First-principles data

Q: What does HSE06 hybrid DFT give for tetragonal Mg2SnSiN4 in I-42m (+0.5% uniaxial strain along [001])?
A: The average lateral strain is -0.155 %.

Q: What does r2SCAN meta-GGA give for rhombohedral InGa6N7 in R3m (-1% uniaxial strain along [1-100])?
A: The average lateral strain is 0.262 %.

Task: estimate the HSE06+D3 result for rhombohedral CdBi2S4 in R-3m (-0.75% uniaxial strain along [1-100]).
Answer: average lateral strain 0.248 %

Q: What does HSE06 hybrid DFT give for tetragonal BeCd3S4 in I-42m (+2% uniaxial strain along [110])?
A: The average lateral strain is -0.657 %.

Q: What does r2SCAN meta-GGA give for rhombohedral In5N2As2Sb in R3m (-1% uniaxial strain along [0001])?
A: The average lateral strain is 0.284 %.

Task: estimate the r2SCAN meta-GGA result for tetragonal Ni3Cu5 in P4mm (+2% uniaxial strain along [110]).
Answer: average lateral strain -0.676 %

Q: What does HSE06 hybrid DFT give for tetragonal CuCd2GaS4 in I-42m (-1% uniaxial strain along [001])?
A: The average lateral strain is 0.388 %.

Task: estimate the r2SCAN meta-GGA result for trigonal Mo3Co2NiSi3 in P3m1 (+1% uniaxial strain along [1-100]).
Answer: average lateral strain -0.414 %

Q: What does r2SCAN meta-GGA give for tetragonal Sr2ScTaO6 in P4/mmm (+1.5% uniaxial strain along [001])?
A: The average lateral strain is -0.256 %.

Q: What does DFT (PBEsol) give for trigonal Fe2Co9Pd in P3m1 (-1% uniaxial strain along [0001])?
A: The average lateral strain is 0.205 %.

Q: What does HSE06 hybrid DFT give for 2H-ZnSe (-3% uniaxial strain along [11-20])?
A: The average lateral strain is 0.840 %.

Q: What does HSE06+D3 give for 1T-HfS2 in P-3m1 (+2% uniaxial strain along [0001])?
A: The average lateral strain is -0.041 %.

Q: What does DFT (PBEsol) give for tetragonal GdOCl in P4/nmm (+3% uniaxial strain along [001])?
A: The average lateral strain is -0.787 %.

Q: What does r2SCAN meta-GGA give for rhombohedral Zr2Mo2CrC5 in R3m (+2% uniaxial strain along [0001])?
A: The average lateral strain is -0.485 %.

Q: What does r²SCAN+D3(BJ) give for rhombohedral NbS2 in R-3m (+4.5% uniaxial strain along [1-100])?
A: The average lateral strain is -0.874 %.

Q: What does DFT (PBEsol) give for delafossite CuInO2 in R-3m (-0.5% uniaxial strain along [1-100])?
A: The average lateral strain is 0.134 %.

Q: What does HSE06 hybrid DFT give for rhombohedral BaBiO3 in R-3 (-2% uniaxial strain along [0001])?
A: The average lateral strain is 0.537 %.

Q: What does HSE06 hybrid DFT give for rhombohedral Ba2TlNbO6 in R-3 (+1.6% uniaxial strain along [0001])?
A: The average lateral strain is -0.451 %.

Q: What does r²SCAN+D3(BJ) give for rhombohedral Te3As4 in R-3m (+1.5% uniaxial strain along [0001])?
A: The average lateral strain is -0.268 %.

Task: estimate the HSE06 hybrid DFT result for hexagonal SrNiO3 in P63/mmc (+1.5% uniaxial strain along [1-100]).
Answer: average lateral strain -0.283 %

Task: estimate the r2SCAN meta-GGA result for tetragonal V2Pd3 in I4/mmm (+3% uniaxial strain along [110]).
Answer: average lateral strain -1.136 %

Q: What does r2SCAN meta-GGA give for tetragonal Cd5S4Se in I4/m (-2% uniaxial strain along [001])?
A: The average lateral strain is 0.599 %.

Task: estimate the r2SCAN meta-GGA result for trigonal Co2Ga3 in P-3m1 (+1% uniaxial strain along [0001]).
Answer: average lateral strain -0.217 %

Task: estimate the DFT (PBEsol) result for tetragonal Fe2Co3Cu3 in P-4m2 (-2% uniaxial strain along [110]).
Answer: average lateral strain 0.593 %

Q: What does r2SCAN meta-GGA give for Hf4MnRh3 in P4/mmm (+0.8% uniaxial strain along [110])?
A: The average lateral strain is -0.259 %.

Q: What does r2SCAN meta-GGA give for Cr2GaC MAX phase (+3% uniaxial strain along [0001])?
A: The average lateral strain is -0.822 %.

Task: estimate the HSE06 hybrid DFT result for tetragonal AgAlSiTe4 in I-4 (+2.4% uniaxial strain along [001]).
Answer: average lateral strain -0.895 %

Q: What does DFT (PBEsol) give for tetragonal In5AlP2As4 in P4mm (+1% uniaxial strain along [110])?
A: The average lateral strain is -0.196 %.

Task: estimate the r2SCAN meta-GGA result for trigonal Sc4Ni6SiGe in P-3m1 (+1.6% uniaxial strain along [11-20]).
Answer: average lateral strain -0.347 %

Task: estimate the r2SCAN meta-GGA result for hexagonal La2O2S (-3% uniaxial strain along [1-100]).
Answer: average lateral strain 0.979 %

Q: What does r2SCAN meta-GGA give for rhombohedral In3Al4AsBi6 in R3m (+0.8% uniaxial strain along [0001])?
A: The average lateral strain is -0.175 %.

Q: What does r2SCAN meta-GGA give for hexagonal V4ZnAlC2 in P-6m2 (+1% uniaxial strain along [1-100])?
A: The average lateral strain is -0.217 %.